Computed values

Formula  Symmetry  Functional  Remark  Calculated band gap E$_g$ [eV]
trigonal Br4 Ge1 Mg2 Te1  P$\bar{3}$m1  HSE06  -  0.48
Ho2CdS4  Fd-3m  r2SCAN+rVV10  4f levels left out  1.50
orthorhombic Mn1 P1 Pt1  Pnma  r²SCAN  -  0.00
triclinic Bi2 O7 Si2  P$\bar{1}$  r²SCAN  -  4.08
AgRhP2S6  P-31c  r2SCAN+rVV10  -  0.95
rhombohedral Al3 Cl3 I12 La2  R32  HSE06  -  4.46
tetragonal ordered Cd$_{0.25}$Zn$_{0.75}$Te  I$\bar{4}$2m  HSEsol  -  1.99
FeRuF8  C2/m  r2SCAN+U  -  1.87